First-principles data

r2SCAN meta-GGA gives the (0001) facet of hexagonal calcium zinc silicide (CaZnSi) (No. 194) a surface formation energy of 1.0 J m⁻².
DFT (PBEsol) gives the (130) facet of orthorhombic CaCuIn2 intermetallic (No. 63) a surface formation energy of 0.8 J m⁻².